Task: estimate the rev-vdW-DF2 result for In2S3 bilayer of the α-In2Se3 type, fourfold side down over fourfold side up, going from AcBbA BcCaB to AcBbA CaAbC stacking by sliding (+2% in-plane biaxial strain, sites labeled bottom to top, uppercase for anions and lowercase for cations) (remark: not checked against measurements; a layer's own planes slip at some shifts, so it may keep its form only by symmetry; this method probably binds layers somewhat too strongly; a change to the β form may be easier than sliding).
Answer: sliding barrier 23.34 meV per unit cell and sliding barrier per area 1.712 meV/Å²